Calculated properties

Within hybrid DFT (HSE06), Si$_2$AsNO (P2$_1$, #4) (remark: doubtful: the cell and its end members may not have kept one structure) is found to have a Si$_2$N$_2$O–Si$_2$As$_2$O mixing energy (Cmc21 endmembers as reference) of 172.2 meV/atom.

Si$_4$AsN$_3$O$_2$ (P1, #1) was studied in TM (remark: doubtful: it includes the strain energy of another functional's geometry), where its Si$_2$N$_2$O–Si$_2$As$_2$O mixing energy (Cmc21 endmembers as reference) equals 167.9 meV/atom.

Within DFT (LDA), Si$_4$As$_3$NO$_2$ (P1, #1) (remark: doubtful: the cell and its end members may not have kept one structure) is found to have a Si$_2$N$_2$O–Si$_2$As$_2$O mixing energy (Cmc21 endmembers as reference) of 102.8 meV/atom.